Simulation summary

Compound & Space group & System & Functional & Remark & Volume per atom [Å3/atom] \\
\hline
Te$_3$As$_4$ & No. 166 & - & r2SCAN+D3(BJ) & - & 25.8 \\
Rb$_3$SbBr$_6$ & No. 225 & under 6 GPa & SevenNet-l3i5 (machine-learned potential) & - & 34.7 \\
BaCa$_2$Sn & No. 63 & (001)-plane biaxial strain: +1.6% & HISS & - & 41.5 \\
TmTlTe$_2$ & No. 166 & - & MACE-MPA-0 (machine-learned potential) & not the ground state & 34.7 \\